{"compound": "a-SiO₂ at a surface coverage of 4.1 OH/nm²", "system": "reaction O-H* + O-Al(OH)2* → (O)2Al(OH)* + H2O (condensation; following O-H* + AlMe3 → O-AlMe2* + CH4 and then O-AlMe2* + H2O → O-AlMe(OH)* + CH4 and then O-AlMe(OH)* + H2O → O-Al(OH)2* + CH4; the grafted Al is bonded to one O and one OH of the surface), in-plane supercell area of 1.45 nm²", "method": "transition-state theory on r2SCAN+rVV10", "remark": "not checked against measurements; one patch of a glass that a learned potential made; the products lie above the transition state", "log₁₀(k/s⁻¹) for barrier crossing at 100 °C": 5.5, "log₁₀(k/s⁻¹) for barrier crossing at 200 °C": 7.0, "log₁₀(k/s⁻¹) for barrier crossing at 300 °C": 7.9, "log₁₀(k/s⁻¹) for barrier crossing at 400 °C": 8.6}
{"compound": "gas-phase dissociation AsMe2(NEtMe) → AsMe(NEtMe) + CH3", "method": "B2GP-PLYP-D3(BJ)//ωB97X-D3(BJ)", "remark": "not checked against measurements", "energy required to break the bond at T = 0 K [eV]": 2.52}
{"compound": "a-In-Ga-Zn-O (In:Ga:Zn = 2:2:1) containing an H_i defect", "system": "E_F at CBM, ½H₂ as reference state, 168-atom structure no. 2", "method": "HSE06 (relaxed in HSE06)", "remark": "a learned potential made the glass; not checked against measurements; includes a lasting rearrangement of the glass", "minimum formation energy across sites in the -1 charge state (O–H configuration with two electrons trapped nearby) [eV]": -0.16}
{"compound": "gaseous Mo(C4H6)(CO)4", "system": "name: (butadiene)tetracarbonylmolybdenum", "method": "G0W0@ωB97X-D3(BJ)//ωB97X-D3(BJ)", "remark": "not checked against measurements", "vertical ionization energy from occupied level 7 (counted from the HOMO, degenerate levels as one) [eV]": 13.6, "vertical ionization energy from occupied level 8 (counted from the HOMO, degenerate levels as one) [eV]": 14.2, "vertical ionization energy from occupied level 9 (counted from the HOMO, degenerate levels as one) [eV]": 14.3, "vertical ionization energy from occupied level 10 (counted from the HOMO, degenerate levels as one) [eV]": 14.7, "vertical ionization energy from occupied level 11 (counted from the HOMO, degenerate levels as one) [eV]": 15.2, "vertical ionization energy from occupied level 12 (counted from the HOMO, degenerate levels as one) [eV]": 15.3}